Simulation summary

* an isolated pair of neutral Lu and Ta atoms, lowest electronic state found, head-on collision, by centre-of-mass energy: scalar-relativistic Hartree-Fock (remark: not checked against measurements) r_min at 300 eV 0.971 Å, r_min at 1000 eV 0.747 Å, r_min at 3000 eV 0.570 Å